We ran optB88-vdW//rev-vdW-DF2 on the elementary step SiCl2CH3* → CH3* + SiCl2* over the Si termination of hexagonal MoSi2(10-11) (remark: the same calculation in rev-vdW-DF2 missed its lab check) and found that its forward barrier Ea,fwd, referenced to the adsorbed reactant is 0.73 eV.

We ran PBE0-D3(BJ) on the gas-phase reaction SiCl3(OiPr) → SiCl3 + OiPr (remark: not checked against measurements) and found that its bond dissociation enthalpy at 298 K is 468.5 kJ/mol and its ΔrS(298 K, 1 bar) is 188 J/(mol K).

When the reaction O(surface) + Br2(g) → 2 Br(surface) + 1/2 O2(g) on anatase TiO2(101) after O-to-Br exchange of 3.4 O atoms/nm² (2 Br per O removed), starting from the clean surface (simulation cell with a 1.16 nm² cross-section parallel to the surface) is calculated with r2SCAN+rVV10 (remark: not checked against measurements), the mean differential reaction energy over the range from zero to this coverage is 0.51 eV.

When a-Al2O3/a-In3GaZn2O8 interface with a nearby oxygen vacancy (6.7 Å into the amorphous In3GaZn2O8 from interface 2, total charge +1, reaction: H in the O vacancy → the vacancy + H on a nearby anion) is calculated with r2SCAN + transition-state theory with a kT/h prefactor (remark: one path at one site in one model; the products have a lower arrangement; not checked against measurements), the log10(k_rev/s⁻¹) with zero-point energy correction at 125 °C is 10.9 and the log10(k_rev/s⁻¹) with zero-point energy correction at 400 °C is 11.9.

We ran HSE06 on r2SCAN geometries on a Ga atom (bonded to 4 O at 1.84 to 1.88 Å) in amorphous In-Ga-Zn oxide (In:Ga:Zn = 4:2:3) (defect-free, quenched sample 3) (remark: such values missed their lab check; a learned potential made the glass) and found that its ⁷¹Ga quadrupolar coupling constant C_Q is 18.4 MHz.

When the reaction CH2NH2* → CH2* + NH2* on Si-terminated NiSi2(111) is calculated with r2SCAN+rVV10//rev-vdW-DF2 (remark: the same calculation in rev-vdW-DF2 missed its lab check), the forward barrier Ea,fwd, referenced to the adsorbed reactant is 1.00 eV.

When a surface Ru atom (bonded to 9 Ru, and to 2 C of the adsorbate; 0.1 Å above the adsorbate-free surface's top heavy atom) beside intact adsorbed hexafluorobutadiene on clean Ru(0001) (surface coverage 0.99 nm⁻²) is calculated with r2SCAN+rVV10, the shortest Ru-Ru bond distance is 2.68 Å, the maximum bond distance r_max(Ru–Ru) is 2.76 Å, the smallest r(Ru–C) to the adsorbed species is 2.07 Å and the d_max(Ru–C) to the adsorbate is 2.14 Å.

When the band of the antisymmetric N-H stretch of weakly hydrogen-bonded NH2 bonded to Si (2 modes per cell) at the reacting site after the step N-H* + Si(nPr)Cl3 → N-Si(nPr)Cl2* + HCl on β-Si3N4(0001) surface terminated with 6.0 NH2 and 6.0 NH per nm² (cell covering 1.5 square nanometres) is calculated with r2SCAN+rVV10 (remark: such values missed their lab check in r2SCAN+rVV10; the product may have lower forms; rough for a hydrogen-bonded group), the anharmonic wavenumber estimated from a Morse potential is 3444 cm^-1.

When the first intermediate in the aqueous cleavage of the Si-O bond of SiF3-OSi(OH)3 (a cluster model of SiO2) by water (helped by NH4⁺) (3 further explicit waters, etchant at 1 mol/L, associative path; at this point: adduct) is calculated with ωB97M-V/SMD//B3LYP-D4, the WBI of the Si–O bond to the leaving group is 0.69, the net atomic charge of the silicon centre from intrinsic atomic orbitals is 2.05 e and the leaving O atom charge (IAO) is -1.02 e.

We ran DD-PBE0 on HSE06 geometries on a vacant Ga site neighboring a vacant O site in InGaZnO4 (P2/m) (Ga and Zn ordered in rows, charge 0, spin 1/2, on the O site with 2 Ga and 2 Zn at a mean 1.99 Å, about C1 symmetry, nucleus: O with 2 Ga at 1.88 to 2.17 Å and 2 Zn at 1.99 to 2.00 Å, 2.55 Å from the atom with the most spin) (remark: the sign means little, as η is near 1) and found that its electric quadrupole interaction constant eQV_zz/h of O-17 is -2.75 MHz.

When the reaction SnFI(g) + e⁻ → SnI⁺(g) + F(g) + 2e⁻ is calculated with B2GP-PLYP-D3(BJ)//ωB97X-D3(BJ) (remark: not checked against measurements), the thermodynamic threshold energy at 0 K is 11.86 eV.

We ran PBEsol on a 6-atom Sb cluster on monolayer WSe2 (unreacted with the surface) (remark: the same calculation in r2SCAN+rVV10 missed its lab check; the flat form isn't level) and found that its energy of the heaped or upright form less the flat-lying form is -1.87 eV.